{"formula": "monoclinic Cs2NaAsO4", "sg": "P21/m, No. 11", "case": "temperature: 300", "xc": "Boltzmann equation in PET-MAD, on a structure that the potential relaxed and DFT didn't", "coherence fraction κC/κL at 300 K (MLIP, BTE) [%]": 23, "proportion of heat-carrying phonon scattering due to 4-phonon interactions at 300 K (Peierls-Boltzmann equation, machine-learning force field) [%]": 16, "phonon mean free path at 50% cumulative lattice thermal conductivity at 300 K (BTE, machine-learning potential) [nm]": 6.4}
{"formula": "tetragonal Li2(BF4)F", "sg": "I41/amd, No. 141", "xc": "r²SCAN", "ε∞": 1.85, "lowest optic-mode frequency ω_opt,min [1/cm]": 37, "ω_max(Γ) with LO–TO splitting [1/cm]": 1183, "polar coupling factor 1/ε(∞) − 1/ε(0)": 0.353}
{"formula": "monoclinic CsZnSb2", "sg": "P21/c, No. 14", "case": "temperature: 300", "xc": "Boltzmann equation in PET-MAD, on a structure that the potential relaxed and DFT didn't", "coherence fraction κC/κL at 300 K (MLIP, BTE) [%]": 20, "proportion of heat-carrying phonon scattering due to 4-phonon interactions at 300 K (Peierls-Boltzmann equation, machine-learning force field) [%]": 20, "phonon mean free path at 50% cumulative lattice thermal conductivity at 300 K (BTE, machine-learning potential) [nm]": 12.7}
{"formula": "orthorhombic NaMnSb", "sg": "Cmcm, No. 63", "xc": "r²SCAN+rVV10", "mean atomic volume [Å³ per atom]": 23.9}
{"formula": "tetragonal YScCo4Ge2Si2", "sg": "P4/mmm, No. 123", "xc": "r²SCAN", "ΔHf [eV atom⁻¹]": -0.62}
{"formula": "monoclinic KSr2SbS4", "sg": "Cm, No. 8", "xc": "r²SCAN+rVV10", "calculated E_gap [eV]": 1.59}
{"formula": "tetragonal KIO2F2 (potassium difluoroiodate)", "sg": "P-4, No. 81", "xc": "HSE", "calculated smallest valence-to-conduction band separation at the same k-point [eV]": 5.83}
{"formula": "monoclinic Tl2HfS3", "sg": "P21/m, No. 11", "xc": "r²SCAN", "ΔHf [eV atom⁻¹]": -1.18}
{"formula": "monoclinic PbTaF7", "sg": "P21/m, No. 11", "xc": "HSE", "εs": 27.9}
{"formula": "ScHf3B2N3", "sg": "P3m1", "xc": "PBEsol, Reuss's bound at 300 K", "Reuss lower bound on the bulk modulus at T = 300 K from GGA-PBEsol [GPa]": 248}
{"formula": "K6PdTe2", "sg": "P-6", "xc": "r²SCAN+rVV10", "density [g/cc]": 2.89, "energy above the convex hull of competing phases [meV/atom]": 55, "E_coh [eV atom⁻¹]": 2.42}
{"formula": "orthorhombic NaMgSc(CN2)F4", "sg": "Pnma, No. 62", "xc": "HSE06, on the structure from r²SCAN, of the electrons alone, at long wavelengths", "birefringence Δn calculated with HSE06": 0.318, "refractive index from the HSE06 hybrid functional": 1.569}